Simulation summary

## rock-salt SnTe [Fm-3m]
r2SCAN results
ΔE_f: -0.27 eV/atom
experimental value: formation enthalpy -61.1 kJ/mol, or -0.317 eV/atom (cubic)